DFT (r2SCAN) gives a free-standing (11-20) slab, 1.1 nm thick, of Os [P63/mmc, #194] (at 300 K, for charge transport in the [0001] direction in a slab of 8 atomic planes) (remark: not checked against measurements; the relaxation wasn't fully converged; magnetic here, unlike the bulk, perhaps spuriously; functionals differ widely on its moments) a conductance per unit width in the ballistic limit of 14.3 G₀/nm, a G_ballistic/A of 1.01 ×10¹⁵ S/m², a ballistic G/A as a fraction of the bulk value of 0.701, a conductivity relative to bulk at the same constant relaxation time of 0.354 and a percentage of ballistic conductance carried by majority-spin electrons of 52 %.
DFT (r2SCAN) gives a free-standing (010) slab, 1.09 nm thick, of TiSi [Pnma, #62] (at 300 K, for charge transport in the [001] direction in a slab of 6 atomic planes) (remark: not checked against measurements) a conductance per unit width in the ballistic limit of 3.68 G₀/nm, a G_ballistic/A of 0.261 ×10¹⁵ S/m², a ballistic G/A as a fraction of the bulk value of 1.13 and a conductivity relative to bulk at the same constant relaxation time of 0.591.
DFT (r2SCAN) predicts that a free-standing (110) slab, 1.16 nm thick, of Ag [Fm-3m, #225] (at 300 K, for charge transport in the [001] direction in a slab of 8 atomic planes) (remark: not checked against measurements) has a conductance per unit width in the ballistic limit of 11.6 G₀/nm, a G_ballistic/A of 0.777 ×10¹⁵ S/m², a ballistic G/A as a fraction of the bulk value of 0.908 and a conductivity relative to bulk at the same constant relaxation time of 0.763.
DFT (r2SCAN) predicts that a free-standing (110) slab, 1.78 nm thick, of Mo [Im-3m, #229] (8 layers of atoms, upper face decorated with ordered nitrogen adatoms (7.1 nm⁻²), J ∥ [1-1-1], T = 300 K) (remark: not checked against measurements) has a conductance per unit width in the ballistic limit of 22.8 G₀/nm, a G_ballistic/A of 0.991 ×10¹⁵ S/m², a ballistic G/A as a fraction of the bulk value of 0.823, a conductivity relative to bulk at the same constant relaxation time of 0.621 and a ballistic conductance relative to the clean film along the same crystal direction of 0.764.
DFT (r2SCAN) predicts that a free-standing (100) slab, 0.75 nm thick, of RuAl [Pm-3m, #221] (5 atomic layers thick, Al-terminated top and bottom, top side covered with 5.6 ordered Cl adatoms per nm², current in the [011] direction at 300 K) (remark: not checked against measurements) has a conductance per unit width in the ballistic limit of 6.00 G₀/nm, a G_ballistic/A of 0.623 ×10¹⁵ S/m², a ballistic G/A as a fraction of the bulk value of 0.458, a conductivity relative to bulk at the same constant relaxation time of 0.432 and a ballistic conductance relative to the clean film along the same crystal direction of 1.31.
DFT (r2SCAN) predicts that a free-standing (001) slab, 0.64 nm thick, of RhSi [Pnma, #62] ([100] transport at 300 K, 8 atomic layers, two Si-terminated surfaces with an as-cut outer Si–Rh interlayer distance of 0.93 Å) (remark: not checked against measurements) has a conductance per unit width in the ballistic limit of 2.65 G₀/nm, a G_ballistic/A of 0.322 ×10¹⁵ S/m², a ballistic G/A as a fraction of the bulk value of 2.75 and a conductivity relative to bulk at the same constant relaxation time of 4.37.
PBEsol on rescaled r2SCAN geometries predicts that a free-standing 1.17 nm thick (10-10) film of Ru [P63/mmc] (10 atomic layers, both faces Ru-terminated and cut 0.78 Å above the next layer, with 8.7 O atoms/nm² adsorbed in an ordered layer on the top face, 300 K, current along [0001]) (remark: not checked against measurements; functionals differ widely on its moments) has a conductance per unit width in the ballistic limit of 12.6 G₀/nm, a G_ballistic/A of 0.838 ×10¹⁵ S/m², a ballistic G/A as a fraction of the bulk value of 0.495, a conductivity relative to bulk at the same constant relaxation time of 0.246, a percentage of ballistic conductance carried by majority-spin electrons of 52 % and a ballistic conductance relative to the clean film along the same crystal direction of 0.733.
RPBE on rescaled r2SCAN geometries gives a free-standing (111) slab, 1.69 nm thick, of PtAl [P213, #198] (asymmetric slab of 24 atomic layers, Pt-terminated top surface cut 0.87 Å above the next Al layer, T = 300 K, transport along [1-21]) (remark: not checked against measurements) a conductance per unit width in the ballistic limit of 4.48 G₀/nm, a G_ballistic/A of 0.203 ×10¹⁵ S/m², a ballistic G/A as a fraction of the bulk value of 0.877 and a conductivity relative to bulk at the same constant relaxation time of 0.468.
PBEsol + non-self-consistent spin-orbit coupling on rescaled r2SCAN geometries gives a free-standing (111) slab, 0.24 nm thick, of Au [Fm-3m, #225] (1-atomic-layer slab, [1-21] transport direction, 300 K) (remark: not checked against measurements) a conductance per unit width in the ballistic limit of 2.90 G₀/nm, a G_ballistic/A of 0.952 ×10¹⁵ S/m², a ballistic G/A as a fraction of the bulk value of 1.08 and a conductivity relative to bulk at the same constant relaxation time of 1.31.
DFT (r2SCAN) predicts that a free-standing (100) slab, 0.92 nm thick, of ZrN [Fm-3m, #225] (at 300 K, for charge transport in the [001] direction in a slab of 4 atomic planes) (remark: not checked against measurements) has a ballistic conductance per unit width at E − E_F = -0.2 eV of 9.98 G₀/nm, a ballistic conductance per unit width at E − E_F = -0.1 eV of 10.8 G₀/nm, a ballistic conductance per unit width at E − E_F = +0.1 eV of 11.8 G₀/nm and a ballistic conductance per unit width at E − E_F = +0.2 eV of 12.4 G₀/nm.
DFT (r2SCAN) predicts that a free-standing (010) slab, 1.85 nm thick, of TiSi2 [Fddd, #70] (a < b < c setting, 27 atomic planes, Si-terminated top and bottom, as-cut spacing of 0.72 Å to the next Ti plane, 300 K, I ∥ [10-1]) (remark: not checked against measurements) has a ballistic conductance per unit width at E − E_F = -0.2 eV of 11.2 G₀/nm, a ballistic conductance per unit width at E − E_F = -0.1 eV of 10.9 G₀/nm, a ballistic conductance per unit width at E − E_F = +0.1 eV of 9.87 G₀/nm and a ballistic conductance per unit width at E − E_F = +0.2 eV of 9.50 G₀/nm.
RPBE on rescaled r2SCAN geometries gives a free-standing 1.82 nm thick (110) film of NiAl [Pm-3m] (9 atomic layers, with 8.6 F atoms/nm² adsorbed in an ordered layer on the top face, 300 K, current along [001]) (remark: not checked against measurements) a conductance per unit width in the ballistic limit of 20.3 G₀/nm, a G_ballistic/A of 0.849 ×10¹⁵ S/m², a ballistic G/A as a fraction of the bulk value of 0.879, a conductivity relative to bulk at the same constant relaxation time of 0.676 and a ballistic conductance relative to the clean film along the same crystal direction of 0.875.
DFT (r2SCAN) predicts that a free-standing (100) slab, 0.77 nm thick, of Ir [Fm-3m, #225] (4 layers of atoms, upper face decorated with ordered hydrogen adatoms (6.7 nm⁻²), J ∥ [001], T = 300 K) (remark: not checked against measurements) has a conductance per unit width in the ballistic limit of 17.6 G₀/nm, a G_ballistic/A of 1.77 ×10¹⁵ S/m², a ballistic G/A as a fraction of the bulk value of 0.877, a conductivity relative to bulk at the same constant relaxation time of 0.542 and a ballistic conductance relative to the clean film along the same crystal direction of 0.794.
PBEsol on rescaled r2SCAN geometries predicts that a free-standing (111) slab, 3.08 nm thick, of Rh [Fm-3m, #225] (at 300 K, for charge transport in the [10-1] direction in a slab of 14 atomic planes) (remark: not checked against measurements; functionals differ widely on its moments) has a conductance per unit width in the ballistic limit of 73.5 G₀/nm, a G_ballistic/A of 1.86 ×10¹⁵ S/m², a ballistic G/A as a fraction of the bulk value of 0.801 and a conductivity relative to bulk at the same constant relaxation time of 0.660.
RPBE on rescaled r2SCAN geometries gives a free-standing 0.59 nm thick (001) film of NbAs [I41md] (4 atomic layers, unlike faces with the top one Nb-terminated, with 8.3 O atoms/nm² adsorbed in an ordered layer on the top face, 300 K, current along the less conductive in-plane <100> axis) (remark: not checked against measurements) a ballistic conductance per unit width at E − E_F = -0.2 eV of 3.05 G₀/nm, a ballistic conductance per unit width at E − E_F = -0.1 eV of 2.81 G₀/nm, a ballistic conductance per unit width at E − E_F = +0.1 eV of 3.07 G₀/nm and a ballistic conductance per unit width at E − E_F = +0.2 eV of 3.25 G₀/nm.
DFT (r2SCAN) predicts that a free-standing (110) slab, 3.03 nm thick, of Cu [Fm-3m, #225] (at 300 K, for charge transport in the [1-10] direction in a slab of 24 atomic planes) (remark: not checked against measurements) has a ballistic conductance per unit width at E − E_F = -0.2 eV of 45.7 G₀/nm, a ballistic conductance per unit width at E − E_F = -0.1 eV of 45.3 G₀/nm, a ballistic conductance per unit width at E − E_F = +0.1 eV of 45.2 G₀/nm and a ballistic conductance per unit width at E − E_F = +0.2 eV of 45.5 G₀/nm.
DFT (r2SCAN) gives a free-standing (111) slab, 1.15 nm thick, of Al [Fm-3m, #225] (5 layers of atoms, upper face decorated with ordered hydrogen adatoms (7.3 nm⁻²), J ∥ [10-1], T = 300 K) (remark: not checked against measurements; the adsorbed layer is unstable against desorbing as molecules) a ballistic conductance per unit width at E − E_F = -0.2 eV of 15.8 G₀/nm, a ballistic conductance per unit width at E − E_F = -0.1 eV of 15.7 G₀/nm, a ballistic conductance per unit width at E − E_F = +0.1 eV of 15.0 G₀/nm and a ballistic conductance per unit width at E − E_F = +0.2 eV of 14.6 G₀/nm.
PBEsol + non-self-consistent spin-orbit coupling on rescaled r2SCAN geometries gives a free-standing 0.19 nm thick (0001) film of Pd2Si [P-62m] (1 atomic layer, both faces Pd/Si-terminated and cut 1.75 Å above the next Pd/Si layer, 300 K, current along [11-20]) (remark: not checked against measurements) a ballistic conductance per unit width at E − E_F = -0.2 eV of 2.80 G₀/nm, a ballistic conductance per unit width at E − E_F = -0.1 eV of 2.83 G₀/nm, a ballistic conductance per unit width at E − E_F = +0.1 eV of 3.30 G₀/nm and a ballistic conductance per unit width at E − E_F = +0.2 eV of 3.86 G₀/nm.
PBEsol + non-self-consistent spin-orbit coupling on rescaled r2SCAN geometries predicts that a free-standing (110) slab, 2.32 nm thick, of RhAl [Pm-3m, #221] (at 300 K, for charge transport in the [001] direction in a slab of 11 atomic planes) (remark: not checked against measurements) has a conductance per unit width in the ballistic limit of 15.2 G₀/nm, a G_ballistic/A of 0.510 ×10¹⁵ S/m², a ballistic G/A as a fraction of the bulk value of 1.07 and a conductivity relative to bulk at the same constant relaxation time of 0.887.
PBEsol on rescaled r2SCAN geometries gives a free-standing 1.75 nm thick (0001) film of MoP [P-6m2] (11 atomic layers, both faces Mo-terminated, with 5.5 O atoms/nm² adsorbed in an ordered layer on the top face, 300 K, current along [1-100]) (remark: not checked against measurements) a ballistic conductance per unit width at E − E_F = -0.2 eV of 12.6 G₀/nm, a ballistic conductance per unit width at E − E_F = -0.1 eV of 12.6 G₀/nm, a ballistic conductance per unit width at E − E_F = +0.1 eV of 12.2 G₀/nm and a ballistic conductance per unit width at E − E_F = +0.2 eV of 12.3 G₀/nm.
PBEsol + non-self-consistent spin-orbit coupling on rescaled r2SCAN geometries predicts that a free-standing (100) slab, 0.52 nm thick, of TaAs [I41md, #109] (at 300 K, for charge transport in the [010] direction in a slab of 3 atomic planes) (remark: not checked against measurements; very sensitive to the Fermi level) has a ballistic conductance per unit width at E − E_F = -0.2 eV of 2.98 G₀/nm, a ballistic conductance per unit width at E − E_F = -0.1 eV of 3.21 G₀/nm, a ballistic conductance per unit width at E − E_F = +0.1 eV of 2.04 G₀/nm and a ballistic conductance per unit width at E − E_F = +0.2 eV of 2.27 G₀/nm.
RPBE on rescaled r2SCAN geometries gives a free-standing (101) slab, 0.75 nm thick, of CuAl2 [I4/mcm, #140] (12-atomic-layer slab, both surfaces Al-terminated, unrelaxed spacing of 0.34 Å to the subsurface Cu layer, ordered H adlayer (4.3 atoms/nm²) on the top surface, T = 300 K, transport along [1-1-1]) (remark: not checked against measurements) a ballistic conductance per unit width at E − E_F = -0.2 eV of 4.87 G₀/nm, a ballistic conductance per unit width at E − E_F = -0.1 eV of 4.73 G₀/nm, a ballistic conductance per unit width at E − E_F = +0.1 eV of 4.84 G₀/nm and a ballistic conductance per unit width at E − E_F = +0.2 eV of 4.51 G₀/nm.
DFT (r2SCAN) gives a free-standing (110) slab, 0.43 nm thick, of Mo3Si [Pm-3n, #223] (conduction along [1-10] at 300 K, 5 layers of atoms, each face ending in silicon) (remark: not checked against measurements) a ballistic conductance per unit width at E − E_F = -0.2 eV of 5.43 G₀/nm, a ballistic conductance per unit width at E − E_F = -0.1 eV of 5.01 G₀/nm, a ballistic conductance per unit width at E − E_F = +0.1 eV of 3.39 G₀/nm and a ballistic conductance per unit width at E − E_F = +0.2 eV of 3.26 G₀/nm.
DFT (r2SCAN) predicts that a free-standing (110) slab, 1.06 nm thick, of IrAl [Pm-3m, #221] (5 layers of atoms, upper face decorated with ordered fluorine adatoms (7.9 nm⁻²), J ∥ [001], T = 300 K) (remark: not checked against measurements) has a conductance per unit width in the ballistic limit of 9.21 G₀/nm, a G_ballistic/A of 0.674 ×10¹⁵ S/m², a ballistic G/A as a fraction of the bulk value of 2.09, a conductivity relative to bulk at the same constant relaxation time of 1.98 and a ballistic conductance relative to the clean film along the same crystal direction of 0.852.
RPBE on rescaled PBEsol geometries predicts that a free-standing (110) slab, 1.2 nm thick, of CoAl [Pm-3m, #221] (6 layers of atoms, upper face decorated with ordered chlorine adatoms (8.9 nm⁻²), J ∥ [1-10], T = 300 K) (remark: not checked against measurements; the adsorbed atoms are so close that they probably repel and overlap) has a ballistic conductance per unit width at E − E_F = -0.2 eV of 6.53 G₀/nm, a ballistic conductance per unit width at E − E_F = -0.1 eV of 5.56 G₀/nm, a ballistic conductance per unit width at E − E_F = +0.1 eV of 4.87 G₀/nm and a ballistic conductance per unit width at E − E_F = +0.2 eV of 5.27 G₀/nm.
RPBE on rescaled r2SCAN geometries predicts that a free-standing (111) slab, 0.46 nm thick, of TiAl [P4/mmm, #123] (hkl and uvw in the 4-atom cell basis, number of atomic layers = 2, temperature 300 K, transport direction [1-10]) (remark: not checked against measurements; a lower magnetic state may have been missed) has a ballistic conductance per unit width at E − E_F = -0.2 eV of 3.60 G₀/nm, a ballistic conductance per unit width at E − E_F = -0.1 eV of 4.18 G₀/nm, a ballistic conductance per unit width at E − E_F = +0.1 eV of 4.33 G₀/nm and a ballistic conductance per unit width at E − E_F = +0.2 eV of 4.39 G₀/nm.
RPBE on rescaled r2SCAN geometries predicts that a free-standing 0.84 nm thick (001) film of NiSi [Pnma] (12 atomic layers, both faces Si-terminated and cut 0.59 Å above the next Ni layer, 300 K, current along [010]) (remark: not checked against measurements; a slightly lower magnetic state may exist) has a ballistic conductance per unit width at E − E_F = -0.2 eV of 6.63 G₀/nm, a ballistic conductance per unit width at E − E_F = -0.1 eV of 6.83 G₀/nm, a ballistic conductance per unit width at E − E_F = +0.1 eV of 7.28 G₀/nm and a ballistic conductance per unit width at E − E_F = +0.2 eV of 6.87 G₀/nm.
PBEsol + non-self-consistent spin-orbit coupling on rescaled r2SCAN geometries predicts that a free-standing (112) slab, 1.09 nm thick, of TaP [I41md, #109] (asymmetric slab of 10 atomic layers, Ta-terminated top surface, T = 300 K, transport along [1-10]) (remark: not checked against measurements; functionals differ widely on its moments) has a conductance per unit width in the ballistic limit of 3.51 G₀/nm, a G_ballistic/A of 0.252 ×10¹⁵ S/m², a ballistic G/A as a fraction of the bulk value of 6.59 and a conductivity relative to bulk at the same constant relaxation time of 3.25.
DFT (r2SCAN) predicts that a free-standing 0.68 nm thick (110) film of MoSi2 [I4/mmm] (3 atomic layers, with 5.6 F atoms/nm² adsorbed in an ordered layer on the top face, 300 K, current along [1-10]) (remark: not checked against measurements) has a ballistic conductance per unit width at E − E_F = -0.2 eV of 6.36 G₀/nm, a ballistic conductance per unit width at E − E_F = -0.1 eV of 5.19 G₀/nm, a ballistic conductance per unit width at E − E_F = +0.1 eV of 3.85 G₀/nm and a ballistic conductance per unit width at E − E_F = +0.2 eV of 4.10 G₀/nm.
r2SCAN on rescaled PBEsol geometries predicts that a free-standing 1.81 nm thick (111) film of Pt [Fm-3m] (8 atomic layers, 300 K, current along [10-1]) (remark: not checked against measurements) has a conductance per unit width in the ballistic limit of 42.0 G₀/nm, a G_ballistic/A of 1.79 ×10¹⁵ S/m², a ballistic G/A as a fraction of the bulk value of 0.879 and a conductivity relative to bulk at the same constant relaxation time of 0.720.
DFT (r2SCAN) predicts that a free-standing (111) slab, 1.77 nm thick, of RuSi [Pm-3m, #221] (conduction along [10-1] at 300 K, 21 layers of atoms, each face ending in silicon) (remark: not checked against measurements) has a ballistic conductance per unit width at E − E_F = -0.2 eV of 10.6 G₀/nm, a ballistic conductance per unit width at E − E_F = -0.1 eV of 9.96 G₀/nm, a ballistic conductance per unit width at E − E_F = +0.1 eV of 9.30 G₀/nm and a ballistic conductance per unit width at E − E_F = +0.2 eV of 8.32 G₀/nm.
RPBE on rescaled r2SCAN geometries predicts that a free-standing (111) slab, 1.24 nm thick, of NiSi2 [Fm-3m, #225] (12-atomic-layer slab, both surfaces Si-terminated, unrelaxed spacing of 0.78 Å to the subsurface Ni layer, ordered F adlayer (8 atoms/nm²) on the top surface, T = 300 K, transport along [1-21]) (remark: not checked against measurements) has a ballistic conductance per unit width at E − E_F = -0.2 eV of 8.03 G₀/nm, a ballistic conductance per unit width at E − E_F = -0.1 eV of 7.49 G₀/nm, a ballistic conductance per unit width at E − E_F = +0.1 eV of 8.39 G₀/nm and a ballistic conductance per unit width at E − E_F = +0.2 eV of 8.67 G₀/nm.